Computed values

Fe3Ir (P63/mmc) / r²SCAN / mean Bader atomic volume of iron: 10.6 Å^3 / mean Bader atomic volume of iridium: 18.4 Å^3
Ba6NiPdAu2 (R3) / r²SCAN / elastic modulus c15: 0.4 GPa